Simulation summary

- FeCoNi, thin film exposing the (100) face, about 12 Å thick ({0001} on the underlying hexagonal axes), with Rh for the outermost Co: DFT-LDA mean NN distance 2.401 Å, out-of-plane distance between the outermost atoms 10.06 Å, substituent–host nearest-neighbor distance in the film 2.419 Å
- monoclinic BaGa2As2 (010) surface (space group P21/c, #14), 5.1 Å film: GGA-PBE mean NN distance 2.596 Å, film thickness t from the outermost nuclear positions 3.201 Å, shortest nearest-neighbor distance 2.395 Å
- orthorhombic MgCd3HgTe5 (100) surface (space group Imm2, #44), 7.0 Å film: GGA-PBE mean NN distance 2.809 Å, film thickness t from the outermost nuclear positions 5.103 Å, shortest nearest-neighbor distance 2.757 Å
- trigonal MgZnO2 (11-20) surface (space group P3m1, #156), 9.9 Å film: GGA-PBE mean NN distance 1.948 Å, film thickness t from the outermost nuclear positions 8.319 Å, shortest nearest-neighbor distance 1.885 Å
- rhombohedral BiSbSe3 (space group R3m, #160), atomically thin sheet, 1 layer: PBE+D3(BJ) mean NN distance 2.857 Å, out-of-plane distance between the outermost atoms 6.972 Å, length of lattice vector a 4.059 Å
- tungsten disilicide, thin film exposing the (0001) face, about 9 Å thick, with V for the outermost W: GGA-PBEsol mean NN distance 2.488 Å, out-of-plane distance between the outermost atoms 6.624 Å, substituent–host nearest-neighbor distance in the film 2.412 Å
- tetragonal TiGeO4 (001) surface (space group I41/a, #88), 10.2 Å film: GGA-PBEsol mean NN distance 1.835 Å, film thickness t from the outermost nuclear positions 9.544 Å, shortest nearest-neighbor distance 1.777 Å
- hexagonal WPb2 (11-20) surface (space group P6222, #180), 10.2 Å film: GGA-PBE mean NN distance 2.770 Å, film thickness t from the outermost nuclear positions 9.819 Å, shortest nearest-neighbor distance 2.339 Å
- rutile HfO2 (space group P42/mnm), (100) surface, 12.1 Å film: GGA-PBE mean NN distance 2.029 Å, film thickness t from the outermost nuclear positions 11.70 Å, shortest nearest-neighbor distance 1.982 Å
- Ti2GeSi3 (space group C2221), (110) surface, 17.9 Å film: GGA-PBEsol mean NN distance 2.523 Å, film thickness t from the outermost nuclear positions 16.88 Å, shortest nearest-neighbor distance 2.477 Å
- Li (space group Fm-3m), (110) surface, 10.7 Å film: GGA-PBEsol mean NN distance 3.027 Å, film thickness t from the outermost nuclear positions 9.166 Å, shortest nearest-neighbor distance 3.020 Å
- monoclinic Mo4Re (100) surface (space group C2/m, #12), 19.1 Å film: GGA-PBEsol mean NN distance 2.620 Å, film thickness t from the outermost nuclear positions 17.46 Å, shortest nearest-neighbor distance 2.499 Å